According to LDA, a neutral Bi vacancy in Bi3OSe3 (space group #176) (28-atom cell) (remark: doubtful) has a DOS near E_F (about ±0.4 eV) of 0.175 states/eV per atom.